Computed values

Within DFT (r2SCAN), a Ge(Al) center in ordered In₀.₂₅Al₀.₇₅P in P4̄3m (atomically ordered alloy) (remark: this charge state isn't settled) is found to have a distance from the Ge atom to its nearest neighbour, P (charge 0) of 2.45 Å and a displacement of the Ge atom from the lattice site (charge 0) of 0.01 Å.